First-principles data

According to HSE06, CoIn16Si15O48 (space group P312) has a volumetric mass density of 4.80 g/cm3 and an energy relative to the most stable decomposition products of 102 meV per atom.
According to r2SCAN+rVV10, LaMgPdSi2 (space group #129) has a heat of formation of -0.76 eV atom⁻¹.
At the r2SCAN+D4 level, LuSb24As7S48 (space group #8) shows an average volume per atom of 24.3 Å³/atom.
According to the Wannier-Mott model (on r2SCAN's masses and permittivity), CdZn3Se4 (space group #215) (remark: by the Wannier-Mott model) has a computed exciton binding energy included in the optical gap of 0.03 eV.
According to r2SCAN, Ru2Ge (space group #62) has a heat of formation of -0.08 eV atom⁻¹.
At the r2SCAN level, Zn2HfO4 (100) (space group #12) shows an ionization potential of 6.28 eV.
At the optB86b-vdW level, ScIn2Se4 (space group #166) shows an average volume per atom of 27.6 Å³/atom.
According to r2SCAN, BaCu8Si4 (space group #140) has an average volume per atom of 14.3 Å³/atom.
At the r2SCAN level, Ru4AlGe3 (space group #146) shows a net magnetization of 0.00 μB/atom.
According to LDA, ScHf5N5 (201) (space group #12) has a γ_surf of 2.39 J m⁻².
According to RPBE, ZrVZn (001) (space group #139) has a H adsorption energy (RPBE) of -0.52 eV, a *OH adsorption energy ΔE from RPBE of -1.517 eV and a difference in adsorption energy (H minus OH) calculated with the RPBE functional of 1.00 eV.
According to r2SCAN+rVV10, ScMo2O6 (space group #14) has a volumetric mass density of 5.45 g/cm3, an energy relative to the most stable decomposition products of 22 meV per atom, a cohesive energy of 6.32 eV atom⁻¹ and a N(EF) of 0.30 per eV per atom.
According to HSE06, As2Te3O11 (space group #2) has a computed lowest direct bandgap of 4.68 eV.
At the r2SCAN level, Ni4GaGe3 (space group #8) shows a net magnetization of 0.00 μB/atom.
According to r2SCAN, Co2CuGe2 (space group #51) has a modulus of elasticity in shear of 92 GPa and a modulus of elasticity of 235 GPa.
According to the study of adsorption in HSE06 (starting from r2SCAN's structures), InV3O9 (100) (space group #15) (slab: large) has a ΔE_ads(OH) at the HSE06 level of 1.50 eV.
According to r2SCAN, ZnBeTe2 (space group #122) (elements: metals) has a lowest antisite pair formation energy of 0.13 eV.
At the HSE06 level, TaNb7Si8O32 (space group #121) shows a computed band-gap energy of 1.55 eV.
According to r2SCAN, Sc5Zr4N10 (010) (space group #12) has a ΔE_ads of undissociated H2 at the r²SCAN level of -0.13 eV.
At the r2SCAN level, La3AsS3 (space group P213) shows an incompressibility of 73 GPa.
According to r2SCAN, NbGa26As27 (space group #216) has a heat of formation of -0.42 eV atom⁻¹.
According to PBEsol, Zr4CN (space group #74) (remark: the magnetic order is undecided) has a maximum local magnetic moment of 0.02 μB, a volume magnetization μ0M of 0.03 T and a spin polarization ratio at the Fermi energy (absolute value) of 12 %.
According to the study of doping limits (r2SCAN, against HSE06's band edges), silver aluminum telluride (space group #122) has a depth of the n-type pinning level below the bottom of the conduction band of 0.916 eV and a p-type Fermi level limit above Ev of -0.21 eV.
According to HSE06+D3, ZnIn2GeN4 (space group #7) has a computed lowest direct bandgap of 1.79 eV, a computed E_gap with SO coupling of 1.79 eV, a volumetric mass density of 6.79 g/cm3 and an energy relative to the most stable decomposition products of 18 meV per atom.
According to r2SCAN, Tm3Ni6Si2 (space group Im-3m) has a heat of formation of -0.71 eV atom⁻¹.
At the r2SCAN level, Tm3Mg2Pd3 (space group #193) shows an average volume per atom of 20.7 Å³/atom.
At the r2SCAN level, Sc2AgSe (space group P63/mmc) (elements: metals) shows a lowest antisite pair formation energy of 2.65 eV.
At the r2SCAN level, TmRu2Ge2 (space group #139) shows a modulus of elasticity in shear of 63 GPa and a modulus of elasticity of 167 GPa.
According to RPBE, B2 HfRu (110) (space group #221) has a H adsorption energy (RPBE) of -0.849 eV.
Experiment gives Bi2Te2Se (R-3m) a band gap of 0.3 eV (n-type). At the HSE06 level, tetradymite-type Bi2Te2Se shows a computed band-gap energy of 0.71 eV.
According to r2SCAN, BaCu2Ga3 (space group #63) has a heat of formation of -0.37 eV atom⁻¹.
At the the study of a defect (r2SCAN, against HSE06's band edges) level, Sb(Se) in MgZn3Se4 (space group #121) shows a defect formation energy E_f (EF at midgap, most favorable chemical potentials) of 1.38 eV.